Simulation summary

the junction between AlGaP (Al fraction 0.1875) and AlP, (001) orientation, at the in-plane lattice constant of GaP was studied in HSE06 with spin–orbit coupling, where its conduction band offset ΔEc (positive if lower in the first layer) equals -0.516 eV, its valence band offset ΔEv (positive if lower in the second layer) equals 0.488 eV, its calculated energy gap of the first layer equals 2.233 eV and its calculated energy gap of the second layer equals 2.204 eV.